DFT results

At the PBEsol level, the (101) face of tetragonal V5W4Cr intermetallic (P4/mmm) (t_film = 11.8 Å) shows an electron work function of 4.00 eV.
At the r2SCAN+rVV10 level, the (110) surface of Zr5RuCo4 (P4/mmm) (9.0 Å film) shows an electron work function of 4.07 eV.